Computed values

## Cu3AlNi2O6 (C2/m)
SCAN+rVV10 results
remark: doubtful: it includes the strain energy of another functional's geometry
ΔE_mix vs. R-3m CuNiO2 and R-3m CuAlO2: -1.360 meV/atom